Computed values

HSE06 on r²SCAN geometries run on indium zinc oxide (amorphous, 1 In per 2 Zn), Zn atom (neighbours O at 1.84, 1.92 and 1.93 Å; nearest metal Zn at 2.79 Å; 2.15 Å from the defect) at an O vacancy (charge +2; the missing O was bonded to 2 In and 2 Zn; nearest metals Zn at 2.2 Å, In at 2.5 Å, Zn at 2.6 Å, In at 2.6 Å and Zn at 3.3 Å) (remark: such values missed their lab check; a learned potential made the glass) finished: ⁶⁷Zn quadrupolar coupling constant C_Q = 51.1 MHz, η (EFG) = 0.53
RPBE//rev-vdW-DF2 run on the reaction MoOCl3* → MoCl3* + O* on Mo(110) precovered with 14.3 Al per nm², 1.12 nm² cell (remark: further bonds break past the saddle) finished: E_TS − E(gas-phase reactant) = -1.60 eV, transition-state destabilization relative to the clean surface, both energies referenced to the gas (positive = less stable) = 1.12 eV
r²SCAN-D4/SMD//B3LYP-D4 run on silicon nitride wet-etch step in which two HF molecules cleave the Si-N bond of the model cluster Si(NH2)F2-NHSiH3 in water, associative mechanism, 3 additional explicit waters, preformed etchant complex at 1 mol/L (remark: this method missed its lab check; the change with temperature is unreliable; probably overstates the barrier, as another protonated group would leave first; rough, as its top isn't a saddle; ωB97M-V's Si-N barriers are far below those from measured etch rates) finished: log10 k (Eyring, per bond, k in s⁻¹, 80 °C, 1 M preassociated etchant) = 5.5
r²SCAN+rVV10 with HSE06 band edges run on cubic ordered AlSb0.75As0.25 (space group No. 215), substitutional Ni impurity at the Al site (Ni_Al), alloy with ordered site occupancies (remark: not converged with the cell's size; spin-orbit coupling matters here, and is left out; less sure for a partly filled d or f shell; a charge may not be stable; this method missed its lab check) finished: (0/+) CTL above the VBM = 0.00 eV, (0/+) CTL below the CBM = 1.42 eV
r²SCAN run on In substituting for Hf near the a-HfO2/a-In3GaZn2O8 interface, 5.6 Å from interface 2 in a-HfO2, coordinated by 6 O (remark: one site in one model; shallow levels aren't counted) finished: energetically favored charge state with the Fermi level at the top of the valence band of amorphous In3GaZn2O8 = 1 e, charge state of lowest formation energy at the conduction band minimum of amorphous In3GaZn2O8 = -1 e
r²SCAN run on Ge dangling bond (backed by two Si and one Ge) with added NH2 near the interface of SiO2 on relaxed Si0.25Ge0.75(001), at a depth of 1.4 Å in the Si0.25Ge0.75 from interface 1 (remark: one site in one model; shallow levels aren't counted; a lower structure may be missing; the passivant also bonds to other atoms; its depth differs with its charge) finished: charge state stable throughout the band gap of Si0.25Ge0.75 = 0.00 e
CCSD(T)//ωB97X-D3(BJ) run on gas-phase ligand-exchange reaction TiBr4 + GeH4 → TiHBr3 + GeH3Br (remark: not checked against measurements; its basis overbinds saddles with such heavy atoms, so the barrier is probably too low) finished: enthalpic barrier at 298 K from infinitely separated reactants along the singlet reaction path = 137.7 kJ mol⁻¹
transition-state theory with Eckart tunneling on ωB97M-V//ωB97X-D3(BJ) run on the gas-phase oxidative addition Rh(Me-amd)(CO)2 + CH4 → RhH(Me-amd)(CH3)(CO)2, Me-amd: N,N'-dimethylacetamidinate (remark: this method missed its lab check on rates; may be far slower at low pressure) finished: log₁₀ of the rate coefficient in cm³ molecule⁻¹ s⁻¹ at 100 °C in the high-pressure limit = -35.4, log₁₀ of the rate coefficient in cm³ molecule⁻¹ s⁻¹ at 200 °C in the high-pressure limit = -30.6, log₁₀ of the rate coefficient in cm³ molecule⁻¹ s⁻¹ at 300 °C in the high-pressure limit = -27.4, log₁₀ of the rate coefficient in cm³ molecule⁻¹ s⁻¹ at 400 °C in the high-pressure limit = -25.1
HISS run on near-interface O vacancy with incorporated NH in model 2 of the a-SiO2/a-InGaZnO4 stack, within non-crystalline InGaZnO4, 2.3 Å from interface no. 1 (remark: one site in one model; a metastable level in HSE06; the glass itself may hold the carrier; the passivant doesn't stay bonded at the defect; the defect moves or rebonds away from this site; includes a wider rearrangement of the stack; an unsure charge correction; the same calculation in HSE06 missed its lab check) finished: defect level (+5/+4) above E_V of a-InGaZnO4 = 2.58 eV
r²SCAN-D4/SMD//B3LYP-D4 run on aqueous HF-assisted H2O2 oxidation of the Si-H bond of SiH2(GeH3)-H, a cluster model for SiGe, +3 explicit H2O, [preassociated etchant] = 1 M, stepwise oxidation (remark: this method missed its lab check) finished: Δ‡G at 25 °C (greatest increase from the reactants or any preceding local minimum) = 100.1 kJ mol⁻¹, log10 k (Eyring, per bond, k in s⁻¹, 25 °C, 1 M preassociated etchant) = -4.7
rev-vdW-DF2 run on reaction MoOCl4(g) + 3 SiH3CH3(g) → MoSi2(s) + SiCl4(g) + CO(g) + 5 H2(g) + 2 CH4(g) (remark: this method missed its lab check, putting depositions too far uphill) finished: electronic contribution to the reaction energy = -2.15 eV, reaction free energy ΔG(T = 200 °C, p_i = 1 bar for each gas) = -4.95 eV, reaction free energy ΔG(T = 300 °C, p_i = 1 bar for each gas) = -5.46 eV, reaction free energy ΔG(T = 400 °C, p_i = 1 bar for each gas) = -5.98 eV
r²SCAN+rVV10 run on single Se atom on free-standing graphene with a divacancy whose 4 edge carbons are substituted by O, saddle-point configuration for penetration (remark: bonds of the sheet break open) finished: net magnetic moment = 0.00 μ_B
RPBE run on Nb at the Cu(111)/TaN(0001) coincidence interface with Ta-terminated WC-type TaN, solute coverage 1 atom per 0.66 nm², 4:3 coincidence cell, 30° rotation, TaN strained -0.6% and -0.6% (remark: the same calculation in r2SCAN missed its lab check; an idealized interface, with no sites tried inside the TaN; the conductor would break within itself first) finished: ΔW_sep per solute atom (Rice-Wang), solute on the TaN fracture surface, negative for embrittlement = 0.48 eV
HSE06 ΔSCF on r²SCAN+rVV10 geometries run on bare β-Ga2O3(010), Si atom (bonded to 3 C and N) of intact adsorbed SiMe3(NMe2), coverage 0.73 per nm² (remark: its lab check passed, but had no case like this; the surface is metastable, as it has a lower form) finished: E_B(Si 2p3/2) (adsorbate-free surface E_vac = 0, calibrated to one experimental line) = 106.96 eV
HISS run on Cl-decorated V_N near the interface between SiO2 and GaN(1-100), at a depth of 0.5 Å in the GaN from interface 1 (remark: one site in one model; a metastable level in HSE06; includes a wider rearrangement of the stack; its depth differs with its charge; the same calculation in HSE06 missed its lab check) finished: Fermi level position above the GaN VBM where the stable charge state changes between +2 and +1 = 3.86 eV, Fermi level position above the GaN VBM where the stable charge state changes between +1 and 0 = 1.78 eV
TASK run on N substituting for O near the a-HfO2/a-SiO2 interface, 1.3 Å from interface 1 in a-HfO2, coordinated by 3 Hf (remark: one site in one model; includes a wider rearrangement of the stack; the same calculation in HSE06 missed its lab check) finished: defect level (+2/-1) above E_V of a-HfO2 = 1.40 eV
r²SCAN ΔSCF on r²SCAN+rVV10 geometries run on α-Al2O3 (0001) (hydroxylated, bridging OH: 15.3 nm⁻²), C atom (bonded to 3 H and C; one of 6 alike) of intact adsorbed Al(OiPr)3, adsorption density 0.73 nm⁻² (remark: not checked against measurements) finished: core-level C 1s binding-energy shift (relative to C bonded to 3 H and C in gaseous Al(OiPr)3) = -1.05 eV, initial-state part of the C 1s shift (relative to C bonded to 3 H and C in gaseous Al(OiPr)3) = -0.30 eV, final-state (screening) part of the C 1s shift (relative to C bonded to 3 H and C in gaseous Al(OiPr)3) = -0.75 eV
optB88-vdW//rev-vdW-DF2 run on the reaction Ru(CH2C(CH)CH2)(CO)3* → Ru(CO)3* + CH2C(CH)CH2* on Al/Ru-terminated RuAl(110) (remark: the same calculation in rev-vdW-DF2 missed its lab check; a ligand is bound by another atom than usual; the barrier may be far too high, as the path may not begin at the reactant's lowest pose) finished: energy barrier for the surface reaction from the adsorbed initial state = 0.70 eV
RPBE//r²SCAN+rVV10 run on (0001) surface of β-Si3N4 terminated by NH2 (6.0 nm⁻²) and NH (6.0 nm⁻²), etch step (*N)2(*NH)Si(OH) + H2O(g) + NH3(g) → (*N)(*NH)Si(OH)2 + *NH + NH3(g) (H2O breaking the Si-N back bond (to *N), with NH3 as the proton's relay), 1.50 nm² slab model (remark: r2SCAN+rVV10 missed its lab check on barriers) finished: activation barrier relative to the adsorbed reactants = 2.69 eV, ΔE‡ measured from the separated reactants = 2.32 eV, reverse barrier from the adsorbed products = 0.60 eV, overall E_a (max. rise from any state to a later one, incl. desorption) = 2.69 eV
r²SCAN+rVV10 run on hexagonal C (space group No. 194), layered graphitic form, fully relaxed tensile deformation in the [0001] direction finished: gap between the layers (at 12.5% tensile strain) = 3.750 Å, gap between the layers (at 15% tensile strain) = 3.833 Å, gap between the layers (at 17.5% tensile strain) = 3.917 Å, gap between the layers (at 20% tensile strain) = 4.000 Å, gap between the layers (at 22.5% tensile strain) = 4.083 Å
LAK on r²SCAN geometries run on a-InGaZnO (In:Ga:Zn = 2:1:3), Zn atom (neighbours O at 1.97, 1.99 and 2.06 Å; H at 1.63 Å; nearest metal Zn at 2.81 Å; 1.63 Å from the defect) at interstitial H (charge -1; as H on metal; nearest metals Zn at 1.6 Å, Zn at 1.7 Å, Zn at 2.8 Å, Zn at 2.8 Å and Ga at 3.0 Å) (remark: such values missed their lab check; a learned potential made the glass; usually not the lowest form at this charge) finished: ⁶⁷Zn quadrupolar coupling constant C_Q = 15.4 MHz, η (EFG) = 0.12
HSE06 run on an In vacancy near the interface of pseudomorphic In0.5Ga0.5As on InP(001), 0.8 Å into the InP from interface 1, at a site bonded to 2 As + 2 P (remark: one site in one model; a metastable level; a broken-symmetry spin state; this method missed its lab check) finished: Fermi level position above the In0.5Ga0.5As VBM where the stable charge state changes between -1 and -2 = 0.20 eV, depth of the (-1/-2) level below the In0.5Ga0.5As conduction band minimum = 0.31 eV, Fermi level position above the InP VBM where the stable charge state changes between -1 and -2 = 0.67 eV, depth of the (-1/-2) level below the InP conduction band minimum = 0.66 eV
HSE06 run on V_Si near the SiO2/4H-SiC(11-20) interface, 4-fold C-coordinated site in 4H-SiC, 2.3 Å away from interface 1 (remark: one site in one model; the defect moves or rebonds away from this site; this method missed its lab check) finished: isotropic C-13 hyperfine coupling of the atom with the most spin at charge state -1 = 119.4 MHz
r²SCAN run on added Ge atom in a-TiSi, initial guess: largest voids, structure relaxed, mean across sites (remark: a learned potential made the glass) finished: Bader charge of Ge at the transition state of the easiest hop = -0.85 e, atoms-in-molecules (AIM) volume of Ge at the saddle of the easiest diffusion jump = 19.1 Å3, local moment on the Ge atom at the top of the lowest migration barrier = 0 μ_B, shortest interatomic distance to Ge at the saddle point of the minimum-barrier jump = 2.39 Å
DD-r²SCAN run on α-Ge, Al-F pair (Al_Ge–F_i), energetically preferred configuration in each charge state finished: lowest eigenvalue of the elastic dipole tensor in charge state -2, with the Fermi level at the VBM (positive for lattice expansion) = 1.1 eV, middle eigenvalue of the elastic dipole tensor, charge state -2, E_F at the valence band maximum (positive for lattice expansion) = 7.1 eV, largest principal value of the elastic dipole tensor in charge state -2 with the Fermi level at the VBM (positive for lattice expansion) = 7.1 eV
optB88-vdW on rev-vdW-DF2 geometries run on bare Ag(111) surface, ordered monolayer of the carboxylic acid C12H25NO2 (R-COOH → RCOO* + ½ H2, R = 11-aminoundecyl) (remark: not checked against measurements; a small difference, which magnifies errors) finished: differential reaction energy per molecule from 3.97 to 4.63 molecules/nm² (negative = favorable) = -1.3 eV, differential reaction energy per molecule from 4.63 to 5.56 molecules/nm² (negative = favorable) = -2.5 eV
r²SCAN run on ordered Hf0.5Zr0.5O2 (space group No. 7), Ti-Y pair (Ti_Hf–Y_Hf), polar orthorhombic phase, alternating Hf/Zr (001) layers, charge state -1 finished: mean QTAIM charge q(O) of 2 atoms 3.0 Å from the centre of the defect = -1.35 e, net Bader charge of one oxygen atom located 3.2 Å from the centre of the defect = -1.28 e, net Bader charge of one zirconium atom located 3.4 Å from the centre of the defect = 2.66 e, net Bader charge of one oxygen atom located 3.7 Å from the centre of the defect = -1.31 e, net Bader charge of one oxygen atom located 3.8 Å from the centre of the defect = -1.34 e, mean QTAIM charge q(O) of 2 atoms 3.9 Å from the centre of the defect = -1.33 e
r²SCAN+rVV10 on rescaled r²SCAN geometries run on trigonal Al3 Ni2 (space group No. 164), Br at an interstitial site (Br_i), lowest-energy site, Br referenced to HBr with H2 as by-product (remark: not checked against measurements; the lowest interstitial has a host atom off its site, which may take a high barrier to reach) finished: solution energy E_sol excluding zero-point energy = 3.70 eV, solution energy including r2SCAN zero-point energy = 3.70 eV
r²SCAN ΔSCF run on alpha-GaN, As-B pair (As_N–B_Ga), charge +2, atom: N with 1 B at 1.55 Å, 1 As at 2.10 Å and 2 Ga at 2.11 to 2.12 Å, 1.6 Å from the defect (remark: such values missed their lab check) finished: N 1s core-electron binding energy shift (ΔCEBE) relative to the pristine lattice = 1.73 eV, initial-state term of ΔE_B(N 1s) (defective minus perfect crystal) = 2.15 eV, final-state term of the N 1s CLS (referenced to the defect-free bulk) = -0.42 eV
transition-state theory with Eckart tunneling on ωB97M-V//ωB97X-D3(BJ) run on gas-phase conversion of NbCl5 to Nb(SiCl3)Cl4 via silylation by Si2Cl6 with release of SiCl4 (remark: not checked against measurements) finished: log₁₀ of the rate coefficient in cm³ molecule⁻¹ s⁻¹ at 100 °C in the high-pressure limit = -39.7, log₁₀ of the rate coefficient in cm³ molecule⁻¹ s⁻¹ at 200 °C in the high-pressure limit = -34.6, log₁₀ of the rate coefficient in cm³ molecule⁻¹ s⁻¹ at 300 °C in the high-pressure limit = -31.3, log₁₀ of the rate coefficient in cm³ molecule⁻¹ s⁻¹ at 400 °C in the high-pressure limit = -28.9
PBEsol on HSE06 geometries run on alpha-quartz SiO2 (space group P3221), Ga on Si's site next to Sn on Si's site, charge 0, spin 1/2, about C1 symmetry, nucleus: O with 1 Si at 1.60 Å and 1 Ga at 1.78 Å, 2.68 Å from the atom with the most spin finished: ¹⁷O hyperfine coupling (A_xx + A_yy + A_zz)/3 = -7.11 MHz, anisotropic part b of the ¹⁷O hyperfine interaction (A∥ = a_iso + 2b) = -24.9 MHz, ¹⁷O NQCC = -3.37 MHz, Voronoi spin population of the atom = 0.159 electrons
HSE06 on r²SCAN geometries run on indium zinc oxide (amorphous, 1 In per 1 Zn), Zn atom (bonded to 4 O at 1.90 to 2.06 Å) (the highest in coupling of 3 such), quenched structure 6, no defects (remark: such values missed their lab check; a learned potential made the glass) finished: ⁶⁷Zn quadrupolar coupling constant C_Q = 30.8 MHz